Ge_Si at the C core of the 90° Shockley partial dislocation in SiC [F-43m, no. 216] (Burgers vector 1/6⟨112⟩, line along ⟨110⟩, glide plane (111), core structure: glide set, with the double-period reconstruction, one defect per 12.3 Å of line) was studied in DFT-r2SCAN (remark: this method missed its lab check in Si), where its dislocation binding energy of the defect with charge 0, positive if attractive equals 0.29 eV.